Calculated properties

Calculations on an O atom (neighbours Ga at 1.86 Å (which has 4 O), Ga at 1.87 Å (4 O), In at 2.23 Å (5 O)) in a-InGaZnO<sub>4</sub> (low density, 5.24 g/cc) (pristine structure from quench run 3) with LAK ΔSCF on r²SCAN geometries (remark: not checked against measurements; a learned potential made the glass) yield a core-electron binding energy shift ΔCEBE of O 1s from the O mean in the defect-free film of 0.57 eV.